crystal  symmetry  method  energy of formation [eV per atom]
monoclinic TbYO₂Te  P2₁/m  DFT-r2SCAN  -3.28
monoclinic LaAcO₂(O₂)  Cm  DFT-r2SCAN  -3.11
orthorhombic Ba₄Nd₂Cd₃Se₁₀  Cmc2₁  r2SCAN+rVV10  -1.84
trigonal KYCu₂Sb₂  P3̄m1  r2SCAN+rVV10  -0.65
orthorhombic La₅B₄N₉  Pbcm  DFT-r2SCAN  -1.57
tetragonal Pd₉Cu₂Zn  P4/mmm  DFT-r2SCAN  -0.15
hexagonal Ca₆PdSi₂  P6̄2m  DFT-r2SCAN  -0.44
rhombohedral Zr₂Ta₃W  R3̄m  DFT-r2SCAN  0.00
orthorhombic CoPd₅  Cmmm  DFT-r2SCAN  -0.02
La12MgGe5  Immm  DFT-r2SCAN  -0.56
rhombohedral BaPtCuZn  R3m  DFT-r2SCAN  -0.52
InCrO2  R-3m  r2SCAN+U  -1.87
rhombohedral Ag₃TeSe  R3̄m  r2SCAN+rVV10  0.07
monoclinic In₃Ga₂Bi₂  C2/m  r2SCAN+rVV10  0.06
monoclinic VWMo  C2/m  DFT-r2SCAN  -0.11
Ca3Zn6Ge5  Pmmn  DFT-r2SCAN  -0.38
rhombohedral Ba₂PdAuAl₆  R3̄m  DFT-r2SCAN  -0.51
rhombohedral Cu₃Mn₃Se₈  R3̄m  DFT-r2SCAN  -0.51
orthorhombic TlCuInF₆  Imma  r2SCAN+U  -2.31
orthorhombic SrCu  Pnma  DFT-r2SCAN  -0.04
rhombohedral Ca₂LaNi₆Pt₃  R3̄m  DFT-r2SCAN  -0.46
hexagonal CaPd₂Sn  P6₃/mmc  DFT-r2SCAN  -0.75
Cs2AcF6  P-62m  DFT-r2SCAN  -3.29
La3Co2Zn3  Cmcm  DFT-r2SCAN  -0.16
Sc6Sn2N  Fm-3m  DFT-r2SCAN  -0.91
orthorhombic CsAuO₂  Cmcm  DFT-r2SCAN  -0.90
MnPd4PtP  P4/mmm  DFT-r2SCAN  -0.54
tetragonal ordered MgHf₀.₅Zr₄.₅  P4/mmm  DFT-r2SCAN  0.04
rhombohedral PbPa₂O₇  R3̄m  DFT-r2SCAN  -2.92
orthorhombic Y₄RuSe₃  Cmmm  DFT-r2SCAN  -1.58
orthorhombic YbBiGeO₅  Pbca  DFT-r2SCAN  -2.25
orthorhombic Y₇S  Cmcm  DFT-r2SCAN  -0.47